- RhAg7 (Fm-3m): vdW-DF2 (remark: doubtful: it includes the strain energy of another functional's geometry) formation enthalpy 0.24 eV atom⁻¹
- chalcopyrite silver indium diselenide (I-42d): TM formation enthalpy -0.32 eV atom⁻¹ [expt.: formation enthalpy = -241.8 kJ/mol]
- CaC2 (I4/mmm): PET-MAD-S 1.6 (machine-learned potential) formation enthalpy -0.19 eV atom⁻¹ [expt.: formation enthalpy = -59.8 kJ/mol (C11, 298 K)]
- NiCuAsO (P4/nmm): DFT (r2SCAN) (remark: doubtful) formation enthalpy -0.37 eV atom⁻¹
- LaY4LuO9 (Cm): DFT-PBEsol formation enthalpy -3.60 eV atom⁻¹
- Zr2PdSi2 (Immm): r2SCAN+rVV10 (remark: doubtful: it includes the strain energy of another functional's geometry) formation enthalpy -0.99 eV atom⁻¹
- ordered SnS0.5Te0.5 (P4/mmm): RPA@r2SCAN formation enthalpy -0.28 eV atom⁻¹
- YNi7Al4 (Pm): MACE-MPA-0 (machine-learned potential) formation enthalpy -0.47 eV atom⁻¹